DFT results

ZrTi3Te8 (R-3m) by rVV10 -> stiffness matrix element C44 4.75 GPa, ν_H 0.323
Fe6O (P-31m) by PET-OMat-S (machine-learned potential) (remark: doubtful: the cell is unstable against strain in DFT) -> stiffness matrix element C44 29.25 GPa, ν_H 0.382, polycrystalline longitudinal elastic wave velocity v_l 3.924 km s⁻¹, polycrystalline shear wave velocity 1.713 km s⁻¹, Θ_D (elastic) 239.4 K